Simulation summary

Task: estimate the GFN1-xTB (tight binding) result for AlB4N5 [R3m] (-0.5% (0001) biaxial strain).
Answer: energy difference ΔE with respect to the unstrained lattice 0.772 meV/atom and avg. in-plane stress (+ = tension) -3.593 GPa

Q: What does r2SCAN+rVV10 give for NiC2N2S2 [C2/m]?
A: The ⟨d_NN⟩ for S is 1.643 Å.

Q: What does DFT (PBEsol) give for PdNiNb [I4mm] (remark: doubtful: differences from other cells or methods may come from unequal k-meshes, smearings or other settings)?
A: The wavenumber of the lowest-lying optical phonon at the Brillouin zone centre (negative if imaginary) is 160.9 cm-1.

Q: What does PET-OMat-S (machine-learned potential) give for CuGePAs [R3m]?
A: The wavenumber of the lowest-lying optical phonon at the Brillouin zone centre (negative if imaginary) is 63.61 cm-1.

Task: estimate the PET-OMAD-S (machine-learned potential) result for GaAl [Cm] (remark: doubtful: the cell and its end members may not have kept one structure).
Answer: mixing energy relative to Ga and Al in the R-3m structure -47.15 meV/atom

Q: What does HLE17 give for calcium hexafluoroplumbate (CaPbF6) [R-3]?
A: The theoretical VBM–CBM gap is 4.4 eV.

Task: estimate the r2SCAN meta-GGA result for Ga4HgAs4Se [R3m].
Answer: wavenumber of the lowest-lying optical phonon at the Brillouin zone centre (negative if imaginary) 23.07 cm-1

Q: What does HSE06 hybrid DFT give for ZnCu2Br4 [P-42m] (under an applied pressure of 4.5 GPa)?
A: The theoretical minimum direct band gap is 2.893 eV.